compound, space group, system, theory, remark, result
ligand-transfer intermediate in the gas-phase reaction MoOCl3 + Al(C2H5)3 → MoO(C2H5)Cl2 + Al(C2H5)2Cl, -, "doublet, with both the old and the new bonds, off the path", PBE0-D3(BJ)//ωB97X-D3(BJ), not checked against measurements, ΔH_298 with respect to the isolated reactants -115.6 kJ/mol
N replacing O near the interface of an amorphous Al2O3 layer on amorphous InGaZn4O7, -, "2.2 Å into the amorphous InGaZn4O7 from interface 1, at a site bonded to 4 Zn, Fermi level at the VBM of amorphous InGaZn4O7, against N2 molecules and O2 molecules", hybrid DFT (HSE06), one site in one model; includes a wider rearrangement of the stack; not converged with the cell's size; not checked against measurements, defect formation energy in charge state +3 0.76 eV; defect formation energy in charge state +2 1.97 eV
hexagonal La2O3, P-3m1, "Zr on La's site next to a vacancy of O, charge -2, spin 3/2, on the O site with 4 La at a mean 2.39 Å, about C3v symmetry, nucleus: Zr with 3 O at 2.06 Å, part of the defect, 3.42 Å from the atom with the most spin", hybrid DFT (HSE06), hardly checked against measurements for such a metal; the isotropic part lacks core polarization, Zr-91 spin-dipolar hyperfine constant A_dip (A∥ = A_iso + 2A_dip) -1.72 MHz
initially clean Al(110) surface with Cl at a coverage of 1.1 × 10¹⁴ cm⁻², -, "recoil ejection of AlCl from the surface, kick along the outward normal to the group fragment of 1 Al and 1 Cl as a whole, which has 7 Al-Al bonds to the surface and whose Al lies 2.15 Å below the highest atom, 0.90 nm² cell at 0 K, one trajectory after a recoil of 2.704 eV", r2SCAN molecular dynamics, -, magnetic moment within the fragment of 1 Al and 1 Cl's atomic spheres (at 20.77 fs) 0.00 μB; magnetic moment within the fragment of 1 Al and 1 Cl's atomic spheres (at 38 fs) 0.00 μB; magnetic moment within the fragment of 1 Al and 1 Cl's atomic spheres (at 65.19 fs) 0.00 μB; magnetic moment within the fragment of 1 Al and 1 Cl's atomic spheres (at 92.46 fs) 0.00 μB; magnetic moment within the fragment of 1 Al and 1 Cl's atomic spheres (at 135.31 fs) 0.00 μB; magnetic moment within the fragment of 1 Al and 1 Cl's atomic spheres (at 189.85 fs) 0.00 μB
"originally adsorbate-free Si(100) with buckled dimer rows in p(2×2) order, with 13.5 I nm⁻² added by adsorption", -, "removal of one surface atom as SiI3(g), 1.18 nm² cell", r2SCAN+rVV10, "not checked against measurements; a rebuilt layer, which a real surface needn't reach; an upper bound", "E_removal (easiest site found, any ligands from the surface) 1.21 eV"
HfZrO4, Pc, "C on O's site next to Sc on Hf's site, polar orthorhombic phase, Hf and Zr in alternate (001) planes, charge 0, spin 1/2, on the O site with 2 Hf and 1 Zr at a mean 2.11 Å, about C1 symmetry, nucleus: Hf with 6 O at 2.09 to 2.39 Å and 1 C at 2.23 Å, 2.23 Å from the atom with the most spin", hybrid DFT (HSE06), this charge is never the stable one; the isotropic part lacks core polarization, isotropic component of the ¹⁷⁷Hf hyperfine tensor 211 MHz; ¹⁷⁷Hf anisotropic hyperfine parameter b (A∥ = a + 2b) 16.6 MHz
Mo3Si, Pm-3n, "Re migration by the vacancy mechanism, on Mo's site, paired with a vacancy of Mo", optB86b-vdW on r2SCAN geometries, not checked against measurements; activation energies built on it missed their lab check, "3D migration barrier 2.90 eV; peak energy of the highest impurity–vacancy exchange step, measured from the most strongly bound impurity–vacancy pair 2.86 eV"
clean (110) surface of molybdenum, -, "O atom (bonded to 3 Mo of the surface; one of 2 alike) of reacted SO2 (split into 2 × O (on Mo) and S (on Mo)), coverage 0.89 per nm²", PBEsol ΔSCF on r2SCAN+rVV10 geometries, not checked against measurements; other products may be lower, "BE(O 1s) + Φ(adsorbate-free surface) − BE(O 1s, O bonded to S in SO2 gas) -4.73 eV"
Cl-loss channel forming NbF2Cl2⁻ in DEA to gaseous NbF2Cl3, -, -, CCSD(T)//ωB97X-D3(BJ), not checked against measurements; some of this molecule's thresholds have a large triples correction; a ground state's spin is unsure, thermochemical onset at 0 K 1.31 eV
IrF2 adsorbate on the Si-terminated (011) surface of IrSi (axis setting b < a < c) precovered with 10.2 F atoms per nm², -, 1.57 nm² cell, rev-vdW-DF2, the surface itself rearranges; the layer rearranges into a lower form than its reference; an adsorbed state may be short-lived; the layer has a lower arrangement that the search missed; the search may have missed a lower arrangement of the layer; may include a further rebuilding of the surface, nearest-neighbour Ir_ads–Si_surf distance 2.34 Å; nearest-neighbor distance from adsorbate Ir to surface Ir 2.67 Å; nearest-neighbour F_ads–Si_surf distance 1.82 Å; longest Ir-F bond length in the adsorbate 2.16 Å
the reaction Ta(CH3)3Cl2* → Ta(CH2)(CH3)2Cl2* + H* on Si-terminated TaSi2(10-12) precovered with 6.5 I per nm², -, 1.53 nm² cell, RPBE//rev-vdW-DF2, "the surface itself rearranges; the layer rearranges into a higher form than its reference, and a lower one may exist; the search may have missed a lower arrangement of the layer", "Ea,app (from the gas-phase reactant) 3.96 eV"
Ca-doped polar orthorhombic HfO2 (Pca2₁) with Ca on 6.25% of cation sites and charge-compensating vacancies on 3.12% of O sites, -, "(111) film at +2% biaxial strain, one quasi-random Hf30Ca2O62 cell, uniform polarization reversal through the tetragonal structure", DFT-PBEsol, the same calculation in r2SCAN+rVV10 missed its lab check; the tetragonal structure is distorted; real films switch at far lower fields, "intrinsic coercive field from the maximum slope of the switching path, forward 9.9 MV/cm; ideal coercive field from the steepest point of the switching energy profile, backward 6.0 MV/cm"
cubic In2O3 (space group Ia-3) in which Se replaces 1.04% of the O atoms (4.8×10²⁰ cm⁻³), -, "periodic array of neutral dopants, at the undoped r2SCAN lattice", DFT (r2SCAN), not checked against measurements, mean linear strain ε_lin if the fixed-cell constraint were released 0.290 %; dopant-induced linear strain normalized to dopant density 6.07 Å³; calculated energy gap change attributable purely to doping-induced lattice strain -0.049 eV
"polar orthorhombic Hf0.5Zr0.5O2 (Pca2₁) with C on 1.56% of anion sites, charge-compensated by vacancies on 1.56% of O sites", -, "stress-free, one quasi-random Hf16Zr16CO62 cell, single domain, axis 1 the long one and 3 along the polarization as counted from fluorite", r2SCAN+rVV10, not checked against measurements, elastic constant C44 85 GPa; elastic constant C55 83 GPa; elastic constant C66 116 GPa
tetragonal GeSi3, P-4m2, "substitutional cerium on the silicon site, an ordered alloy, on the 2g site with 2 Si + 2 Ge neighbours at a mean 2.38 Å", DFT (r2SCAN), -, "dNN(Ce–Si) at q = +1 2.73 Å; off-center distance of the Ce dopant, charge state +1 1.02 Å; dNN(Ce–Si) at q = -1 2.83 Å; off-center distance of the Ce dopant, charge state -1 1.13 Å"
β-Si3N4(0001) with 6.0 NH2 and 6.0 NH per nm², -, "band of the bend of NH bonded to Ru and Si (mixed with the bend of CH bonded to two C and Ru; the higher in wavenumber of 2 such; one mode per cell) at the reacting site after the step N-H* + RuCp2 → N-Ru(C5H5)* + CpH, 1.5 nm² cell", r2SCAN+rVV10, such values missed their lab check in r2SCAN+rVV10; the product may have lower forms, vibrational frequency in the harmonic approximation 1029 cm-1
bare AlN(10-10), -, "surface Al atom (bonded to 3 N, and to N of the adsorbate; 0.1 Å above the adsorbate-free surface's top heavy atom) beside reacted HfCp(NMe2)3 (split into C9H17HfN2 (on Al and N) and C2H6N (on Al)), coverage 0.59 per nm²", r2SCAN ΔSCF on r2SCAN+rVV10 geometries, "its lab check passed, but had no case like this; other products may be lower", Al 2p3/2 chemical shift referenced to the substrate's own Al 2p3/2 line -0.28 eV; initial-state contribution to the substrate-referenced aluminum 2p3/2 binding-energy shift -0.39 eV; final-state (screening) contribution to the Al 2p3/2 binding energy shift from the substrate line 0.11 eV
La2Hf2O7 in the amorphous state, -, "reaction Hf-O + HF → Hf-F + H-O of one molecule with one Hf-O bond, at one 2.3 Å bond picked as typical, with the attacked Hf bonded to 7 O, and the leaving O to 3 Hf and 2 La at angles of 80°, 93°, 99° and 159° to the bond, before the molecule comes", r2SCAN+rVV10, a learned potential made the glass, Bader charge on the attacked Hf atom 2.62 e; QTAIM charge of the leaving O atom -1.37 e
gas-phase ion-pair formation e⁻ + ScCl2(NEt2) → ScCl(NEt2)⁺ + Cl⁻ + e⁻, -, -, PBE0-D3(BJ)//ωB97X-D3(BJ), not checked against measurements, thermochemical onset at 0 K 7.44 eV
Ge, -, "substitutional indium atom adjacent to a substitutional phosphorus atom, at the measured lattice, charge 0, C3v symmetry, local vibrational mode: the highest of 2, 2-fold degenerate", DFT (r2SCAN), -, fraction of the mode's kinetic energy localized on the defect's P atom 0.78; largest single-atom fractional contribution to the mode kinetic energy among the 3 Ge neighbors 2.39 Å away from the P of the defect 0.07; fraction of the mode's kinetic energy on a Ge atom 2.39 Å from the defect's P atom (2nd largest fraction among 3 such atoms) 0.07; mode KE fraction on one Ge at 2.39 Å from defect P (3rd highest of 3 values) 0.07
adsorbate-free wurtzite-type ZnO(10-10), -, "surface Zn atom (bonded to 3 O, and to F of the adsorbate; 0.1 Å above the adsorbate-free surface's top heavy atom; one of 2 alike) beside the adsorbed product of the step WF6 → WF5* + F*, coverage 0.75 per nm²", PBEsol ΔSCF on r2SCAN+rVV10 geometries, "its lab check passed, but had no case like this; the product may have lower forms", Zn 2p3/2 chemical shift referenced to the substrate's own Zn 2p3/2 line 0.71 eV
SiO2 on Si(001) (model 3), -, Si atom (bonded to 4 Si at 2.45 to 2.50 Å; 1.7 Å from the defect's centre; 3.4 Å into the Si from the interface) at a Si vacancy with added H (charge -1; 3.0 Å into the Si from the interface) in a stack, r2SCAN ΔSCF on HSE06 geometries, atoms' shifts narrowly missed their lab check; one small model of the interface; atoms move off their sites; the frozen core made Si's shifts 12% too large in test molecules, Si 2p core-level shift (CLS) referenced to the same atom in the defect-free cell -0.23 eV
cubic C, Fd-3m, "C-site N at the (111) ISF, charge 0, with its carrier, as in a heavily doped crystal", PBEsol on r2SCAN geometries, not checked against measurements, segregation energy at the site closest to the fault plane (negative = bound) -0.191 eV
the gas-phase dissociative electron attachment e⁻ + GeMe3(NiPr2) → GeMe2(NiPr2) + CH3⁻, -, -, ωB97M-V//ωB97X-D3(BJ), not checked against measurements, thermochemical onset at 0 K 3.23 eV